{"formula": "isolated Mo adatom on Mo(110) with 0.25 ML of Mn substituted into the surface layer", "xc": "r2SCAN+rVV10", "remark": "not checked against measurements; the added element's arrangement is assumed", "lowest-barrier direction's hop activation energy [eV]": 0.399, "energy barrier for the exchange mechanism with a surface atom [eV]": 2.112}
{"formula": "individual Mn adatom on the (2×1) reconstruction of Si(100) with all dimer atoms singly Cl-terminated", "xc": "HSE06//r2SCAN+rVV10", "remark": "the same calculation in r2SCAN+rVV10 missed its lab check on barriers; the adatom is metastable, as it's lower once it enters or rearranges the surface; it may sink or react before it hops; may depend on the cell and k-mesh; assumes that the spin changes freely along the path", "lowest-barrier direction's hop activation energy [eV]": 0.670}
{"formula": "isolated Ir adatom on Ir(111) with 0.25 ML of Ag substituted into the surface layer", "xc": "RPBE", "remark": "not checked against measurements; the added element's arrangement is assumed", "lowest-barrier direction's hop activation energy [eV]": 1.683, "energy barrier for the exchange mechanism with a surface atom [eV]": 0.942}
{"formula": "a single Sb adatom on Co(0001)", "xc": "r2SCAN+rVV10", "remark": "this method missed its lab check on barriers; the program warned about an electronic state", "lowest-barrier direction's hop activation energy [eV]": 0.063}
{"formula": "lone Ni ad-atom on Cu(111)", "xc": "r2SCAN+rVV10", "remark": "this method missed its lab check on barriers", "lowest-barrier direction's hop activation energy [eV]": 0.054}
{"formula": "lone Co ad-atom on Pt(111)", "xc": "RPBE", "remark": "the same calculation in r2SCAN+rVV10 missed its lab check on barriers", "lowest-barrier direction's hop activation energy [eV]": 0.186}
{"formula": "a single W adatom on Ru(0001) with Si in a quarter of its top layer", "xc": "DFT-PBEsol", "remark": "not checked against measurements; the added element's arrangement is assumed", "lowest-barrier direction's hop activation energy [eV]": 0.674, "energy barrier for the exchange mechanism with a surface atom [eV]": 0.787}
{"formula": "single Al_ad on clean NiSi(010) (standard Pnma setting, b shorter than a and c)", "xc": "rev-vdW-DF2", "remark": "the same calculation in r2SCAN+rVV10 missed its lab check on barriers; the thin slab distorts; the surface is metastable, as it has a lower form", "lowest-barrier direction's hop activation energy [eV]": 0.766}